Simulation summary

r2SCAN shifted to the HSE06 gap gives Cs4B2O5 (Cm) an energy at which direct absorption first reaches 1 per micrometre of 4.80 eV, a calculated blueshift of the absorption onset from the bandgap of 0.76 eV, an energy at which direct absorption first reaches 10 per micrometre of 5.93 eV, a direct absorption coefficient at 589 nm of 0.00 per μm and a limiting efficiency of a 0.5-micrometre-thick solar cell based on the direct absorption spectrum of 0.0 %.
r2SCAN with spin–orbit coupling predicts that NbCoIr2 (Amm2) has a Co orbital magnetic moment (spin quantization axis along [0 −0.12 1]) of 0.050 Bohr magnetons and a Co orbital moment for magnetization along the a axis of 0.046 Bohr magnetons.
r2SCAN with spin–orbit coupling gives Sillén-type BaBiO2Br a band gap Eg including spin-orbit coupling (r2SCAN) of 3.29 eV.
HSE06 predicts that RaYbF5 (C2/c) has a calculated Eg^dir of 6.46 eV.
r2SCAN gives NiRhAuSn (F-43m) an imaginary part of the dielectric constant due to interband transitions at 3 eV of 9.7 and an imaginary part of the dielectric constant due to interband transitions at 5 eV of 9.0.
r2SCAN predicts that Sc2MnZn6 (P-3m1) has an absolute value of the nuclear quadrupole coupling constant of manganese of 4.51 MHz, a highest Mn NQR frequency of 1.35 MHz, an EFG Vzz (Zn) of -1.39 ×10²¹ V/m², a zinc electric field gradient (EFG) asymmetry parameter of 0.87, an absolute value of the nuclear quadrupole coupling constant of zinc of 4.09 MHz and a highest Zn NQR frequency of 1.11 MHz.
r2SCAN predicts that KTm2Cu3Se5 (Cmcm) has a conduction-band density-of-states effective mass of 0.61 m_e, an effective conduction band density of states (300 K) of 1.2e+19 cm^-3, an energy separation between the two lowest conduction bands of 0.03 eV, a hole eff. mass of 0.64 m_e, a m*_DOS,h of 0.89 m_e and an effective DOS Nv (T = 300 K) of 2.1e+19 cm^-3.
r2SCAN predicts that Au2CuSi (Imm2) has a shear elastic modulus of 26.6 GPa, a Young's modulus E of 74.2 GPa, a Poisson's ratio of 0.39, a volumetric mass density of 12.1 g cm⁻³, a bulk modulus −V(∂P/∂V) of 102 GPa and an A^U of 1.5.